DFT results

Task: estimate the SevenNet-l3i5 (machine-learned potential) result for a (100)-oriented PtNi$_{3}$ surface [I4/mmm] (9.0 Å film).
Answer: surface energy γ 2.2 J m-2

Q: What does r2SCAN+D3(BJ)-ATM give for the (110) surface of Rh3Cu7 [C2/m] (7.0 Å film)?
A: The surface energy γ is 2.3 J m-2.

Task: estimate the r2SCAN result for a (010)-oriented Sc$_{3}$SiSe$_{2}$ surface [C2/c] (5.7 Å film).
Answer: surface energy γ 1.6 J m-2

Task: estimate the PBEsol result for a (001)-oriented Cr$_{2}$Hf$_{2}$C$_{3}$ surface [C2/m] (4.8 Å film).
Answer: surface energy γ 2.5 J m-2

Task: estimate the vdW-DF2 result for a (010)-oriented NbCo$_{6}$Al$_{5}$ surface [Cmmm] (12.2 Å film) (remark: doubtful: it includes the strain energy of another functional's geometry).
Answer: surface energy γ 1.4 J m-2

Q: What does PBEsol give for a (100)-oriented Th$_{2}$Pd$_{2}$In surface [P4/mbm] (7.8 Å film)?
A: The surface energy γ is 1.6 J m-2.

Task: estimate the MACE-MPA-0 (machine-learned potential) result for a (101)-oriented AgBiOSe surface [P4/nmm] (7.3 Å film).
Answer: surface energy γ 0.5 J m-2

Task: estimate the N12 result for a (110)-oriented WMo$_{2}$Ge$_{4}$Si$_{2}$ surface [Fmm2] (8.0 Å film) (remark: doubtful: it includes the strain energy of another functional's geometry).
Answer: surface energy γ 2.4 J m-2